DFT results

Task: estimate the r²SCAN+rVV10 result for RbHgPuSe₃ in Cmcm, No. 63.
Answer: mean Bader charge (Rb) 0.82 e, mean Bader charge (Hg) 0.22 e, mean Bader charge (Pu) 1.72 e and mean Bader charge (Se) -0.92 e

Task: estimate the r²SCAN+rVV10 result for Cs₃TlCa₂Br₉ in P3̄m1, No. 164.
Answer: mean Bader charge (Cs) 0.88 e, mean Bader charge (Tl) 0.93 e, mean Bader charge (Ca) 1.54 e and mean Bader charge (Br) -0.74 e

Q: What does r²SCAN+rVV10 give for C₉H₁₀CuN₆O in P1̄, No. 2?
A: The mean Bader charge (Cu) is 1.11 e, the mean Bader charge (C) is 0.33 e, the mean Bader charge (O) is -1.20 e, the mean Bader charge (N) is -0.61 e and the mean Bader charge (H) is 0.08 e.

Q: What does r²SCAN+U give for TlCoGaO₄ in Imma, No. 74?
A: The mean Bader charge (Tl) is 1.62 e, the mean Bader charge (Co) is 1.40 e, the mean Bader charge (Ga) is 1.92 e and the mean Bader charge (O) is -1.23 e.

Q: What does r²SCAN give for AgIr2F11 in I4/mcm?
A: The mean Bader charge (Ag) is 0.97 e, the mean Bader charge (Ir) is 2.50 e and the mean Bader charge (F) is -0.54 e.

Task: estimate the r²SCAN result for Sc₆MgIr₅ in Immm, No. 71.
Answer: mean Bader charge (Sc) 1.57 e, mean Bader charge (Mg) 1.41 e and mean Bader charge (Ir) -2.17 e

Q: What does r²SCAN give for Zr2Rh4Pt2B in I4/mmm?
A: The mean Bader charge (Zr) is 1.86 e, the mean Bader charge (Rh) is -0.53 e, the mean Bader charge (Pt) is -0.94 e and the mean Bader charge (B) is 0.29 e.

Task: estimate the r²SCAN+rVV10 result for Cs₃InAs₂ in Ibam, No. 72.
Answer: mean Bader charge (Cs) 0.68 e, mean Bader charge (In) 0.64 e and mean Bader charge (As) -1.35 e

Q: What does r²SCAN give for Ni₂Ge in P6₃/mmc, No. 194?
A: The mean Bader charge (Ni) is -0.08 e and the mean Bader charge (Ge) is 0.16 e.

Task: estimate the r²SCAN result for Cu₂CdO₄ in I4₁/amd, No. 141.
Answer: mean Bader charge (Cu) 1.32 e, mean Bader charge (Cd) 1.33 e and mean Bader charge (O) -0.99 e

Task: estimate the r²SCAN result for BaAgCrSe3 in P21/m.
Answer: mean Bader charge (Ag) 0.19 e, mean Bader charge (Ba) 1.44 e, mean Bader charge (Cr) 1.27 e and mean Bader charge (Se) -0.97 e

Q: What does r²SCAN give for La₂Mn₃CuGe₄ in P4̄m2, No. 115?
A: The mean Bader charge (La) is 1.50 e, the mean Bader charge (Mn) is 0.46 e, the mean Bader charge (Cu) is -0.20 e and the mean Bader charge (Ge) is -1.05 e.

Q: What does r²SCAN+U give for post-perovskite Fe2O3 in Cmcm?
A: The mean Bader charge (Fe) is 1.89 e and the mean Bader charge (O) is -1.26 e.

Task: estimate the r²SCAN result for AgBi₂NpO₈ in P1̄, No. 2.
Answer: mean Bader charge (Ag) 1.22 e, mean Bader charge (Bi) 2.04 e, mean Bader charge (Np) 2.92 e and mean Bader charge (O) -1.03 e

Task: estimate the r²SCAN result for K4CaUSi4O14 in P-4n2.
Answer: mean Bader charge (K) 0.88 e, mean Bader charge (Ca) 1.66 e, mean Bader charge (U) 3.09 e, mean Bader charge (Si) 3.32 e and mean Bader charge (O) -1.54 e

Task: estimate the r²SCAN+rVV10 result for CeHgI6 in P-31m.
Answer: mean Bader charge (Ce) 1.84 e, mean Bader charge (Hg) 0.46 e and mean Bader charge (I) -0.38 e

Task: estimate the r²SCAN result for Ca₂LuBiO₆ in P2₁/c, No. 14.
Answer: mean Bader charge (Ca) 1.60 e, mean Bader charge (Lu) 2.20 e, mean Bader charge (Bi) 2.60 e and mean Bader charge (O) -1.33 e

Q: What does r²SCAN+rVV10 give for Cs₂AgCaBr₅ in Cmc2₁, No. 36?
A: The mean Bader charge (Cs) is 0.84 e, the mean Bader charge (Ag) is 0.45 e, the mean Bader charge (Ca) is 1.57 e and the mean Bader charge (Br) is -0.74 e.

Q: What does r²SCAN+rVV10 give for C14H18N4O4 in P21/c?
A: The mean Bader charge (C) is 0.44 e, the mean Bader charge (H) is 0.22 e, the mean Bader charge (O) is -1.29 e and the mean Bader charge (N) is -1.25 e.

Task: estimate the r²SCAN+rVV10 result for Zr2BBr2 in R-3m.
Answer: mean Bader charge (Zr) 1.76 e, mean Bader charge (B) -2.15 e and mean Bader charge (Br) -0.68 e

Q: What does r²SCAN give for Mg₃CoPd₂In₃ in P6̄2m, No. 189?
A: The mean Bader charge (Mg) is 1.57 e, the mean Bader charge (Co) is -0.74 e, the mean Bader charge (Pd) is -1.58 e and the mean Bader charge (In) is -0.27 e.

Q: What does r²SCAN give for Mn2CoAl in F-43m?
A: The mean Bader charge (Mn) is -0.13 e, the mean Bader charge (Co) is -1.13 e and the mean Bader charge (Al) is 1.40 e.

Q: What does r²SCAN give for Na₄CuAgP₂ in C2/m, No. 12?
A: The mean Bader charge (Na) is 0.81 e, the mean Bader charge (Cu) is -0.11 e, the mean Bader charge (Ag) is -0.31 e and the mean Bader charge (P) is -1.42 e.

Q: What does r²SCAN+rVV10 give for MnZrSe₄ in C2/m, No. 12?
A: The mean Bader charge (Mn) is 1.16 e, the mean Bader charge (Zr) is 2.02 e and the mean Bader charge (Se) is -0.79 e.